When a two-dimensional crystal of hexagonal InTe (indium(II) telluride) (space group P6$_3$/mmc, #194) (layer number N = 1) is calculated with PBE+D3, the ionization potential is 5.39 eV. We ran PBE+rVV10L on the (0 1 0) surface of orthorhombic GeSi$_2$ (space group Imm2, #44) (17.7-Å-thick slab passivated with hydrogen) and found that its ionization potential is 4.54 eV. We ran PBE0@PBE on a two-dimensional crystal of Hf$_3$ZrSeS$_7$ and found that its ionization potential is 7.08 eV. We ran GGA-PBE on the (111) surface of vacancy-ordered double perovskite Cs2PbCl6 (space group Fm-3m) (12.5 Å film) and found that its ionization potential is 6.96 eV. When the (1 0 0) surface of monoclinic Sc$_3$Al$_2$N$_5$ (space group C2/m, #12) (film 3.5 angstroms in thickness) is calculated with r²SCAN, the ionization potential is 4.98 eV. We ran optB88-vdW on the (1 0 0) surface of orthorhombic HfNF (space group Pmn2$_1$, #31) (film 8.3 angstroms in thickness) and found that its ionization potential is 4.56 eV. When a two-dimensional crystal of monoclinic BiSb$_5$Se$_3$Te$_6$ (space group Cm, #8) (layer number N = 1) is calculated with revPBE+D3(BJ), the ionization potential is 4.85 eV. We ran r²SCAN on the (11$\bar{2}$0) surface of rhombohedral Ga$_5$P$_2$As$_3$ (space group R3m, #160) (film 5.9 angstroms in thickness) and found that its ionization potential is 5.41 eV. We ran GGA-PBE on the (11$\bar{2}$0) surface of trigonal ScInAlN$_3$ (space group P3m1, #156) (film 9.4 angstroms in thickness) and found that its ionization potential is 4.51 eV. We ran GGA-PBEsol on the (0 1 0) surface of orthorhombic BiSI (bismuth thioiodide) (space group Pnma, #62) (film 8.3 angstroms in thickness) and found that its ionization potential is 5.96 eV. In the lab, BiSI (Pnma) shows an ionisation energy of 6.1 eV (approximate; BiOI contamination observed on sample surface). We ran GGA-PBE on the (11$\bar{2}$0) surface of rhombohedral MgSnSSe (space group R3m, #160) (film 7.8 angstroms in thickness) and found that its ionization potential is 4.79 eV. When the (0 1 0) surface of monoclinic WMo$_2$AlN$_4$ (space group Cm, #8) (film 6.2 angstroms in thickness) is calculated with r²SCAN, the ionization potential is 4.01 eV.